Simulation summary

Compound  Space group  Case  Functional  Remark  Result  observed
MgZnAl4O8  F-43m  neutral O vacancy (next to 3 Al and 1 Zn), 28-atom cell, from the pure elements  DFT-PBEsol  -  formation energy 5.9 eV  -
monoclinic Al$_{4}$Ti  C2/m, no. 12  -  DFT-PBE  -  density of states within about 0.4 eV of the Fermi level 0.600 states/eV per atom  -
tetragonal ordered MgSn$_{0.5}$Si$_{0.5}$N$_{2}$(100) surface  I$\bar{4}$, no. 82  4.7 Å film  DFT-PBEsol  -  mean distance to the nearest neighbour 1.898 Å; distance between the film's outermost nuclei 2.515 Å; shortest distance between two atoms 1.748 Å  -
CuAu-I Ga$_{0.5}$Al$_{0.5}$As  -  -  DFT-PBEsol  -  computed widest gap near the Fermi level 0.750 eV; computed gap between filled and empty levels 0.750 eV  -
tetragonal O$_{6}$ScSr$_{2}$V  I4/m, no. 87  neutral oxygen vacancy defect (6-fold site), 30-atom cell  DFT-PBEsol  -  net spin moment of the cell 2 μB; largest spin moment on one atom 0.760 μB  -
orthorhombic AlN$_{3}$Sc$_{2}$(001) surface  Immm, no. 71  13.9 Å film  revPBE  -  ionization potential 2.8 eV  -
wurtzite GaSb  P63mc  (11-20) surface, 8.6 Å film  DFT-PBEsol  -  electron affinity 3.9 eV  GaSb (F-43m): electron affinity 4.1 eV
monoclinic InSb$_{3}$Se$_{10}$Sn$_{4}$  Pm, no. 6  -  DFT-PBEsol  -  computed band gap 0.0 eV  -
hexagonal AgAu$_{2}$Sn(11$\bar{2}$0) surface  P$\bar{6}$m2, no. 187  4.2 Å film  rev-vdW-DF2  doubtful: it includes the strain energy of another functional's geometry  surface energy 0.8 J/m2  -
rhombohedral Sb$_{2}$SnTe$_{4}$  R$\bar{3}$m, no. 166  two-dimensional (2D) nanosheet, 2 layers  r2SCAN+rVV10  -  ionization potential 4.7 eV  -
Ge3SnSi2N8  Pm  -  optB86b-vdW  -  electron effective mass 0.31 m_e  -
Ga4Sb3As  P-43m  -  PET-OMat-S (machine-learned potential)  -  volume 28 Å³/atom  -